When W3Ti2 (space group R-3m, no. 166) (+2% equibiaxial strain in (0001)) is calculated with EAM (force field), the energy relative to the unstrained structure is 16.42 meV atom⁻¹ and the average in-plane stress (tensile positive) is 7.719 GPa.
When PdIrO4 (space group Cmmm, no. 65) (+1.5% equibiaxial strain in (001)) is calculated with AM05, the near-Fermi-level density of states (DOS, window half-width ≈ 0.2 eV) is 0.830 states/eV per atom and the maximum spin magnetic moment on a single atom is 0.000 μB.
We ran DFT-r2SCAN on ZnIrBa2N (space group P4/mmm, no. 123) and found that its average volume per atom is 26 Å3/atom.
When NiPdCaP2 (space group I-4m2, no. 119) is calculated with DFT-r2SCAN, the E_f is -0.9 eV per atom.